Computed values

| Formula | System | Method | Remark | Nuclear quadrupole coupling constant C_Q of ¹⁷O [MHz] |
|---|---|---|---|---|
| a-InGaZnO4 (cooling rate 270 K/ps) | O atom (bonded to 2 In and 1 Zn; 2.99 Å from the defect) at an O vacancy holding one H (charge -1; as H on metal; the missing O was bonded to 1 In, 1 Ga and 2 Zn; nearest metals Ga at 1.9 Å, In at 2.2 Å, Zn at 2.2 Å, Zn at 2.7 Å and Zn at 3.6 Å) | LAK on r²SCAN geometries | such values missed their lab check; a learned potential made the glass; it may ionize in a larger cell; metals trap two of the electrons, and in HSE06 such forms are almost never as stable as charge +1 | 5.04 |